Calculated properties

Formula, Symmetry, System, Theory, net spin moment [μ_B/atom]
monoclinic LiFeS2O8, "C2/m, no. 12", "(100) biaxial strain, ε = +1.5%", mBJ, 0.42
vanadium molybdenum selenide VMoSe4, -, "two-dimensional crystal, with the lattice vectors of WMoSe4", DFT (PBE), 0.13
trigonal RhCo4Ni intermetallic, "P3m1, no. 156", at a pressure of 4 GPa, DFT (PBEsol), 1.26
rhombohedral platinum chromium oxide PtCrO3, "R-3, no. 148", -, PBE+U, 0.00